Crystal	Symmetry	Theory	Enthalpy of mixing ΔH<sub>mix</sub> from the R-3 end members AlGaO<sub>3</sub> and ScGaO<sub>3</sub> [meV atom⁻¹]
Sc<sub>3</sub>AlGa<sub>4</sub>O<sub>12</sub>	R3	PBEsol	17.84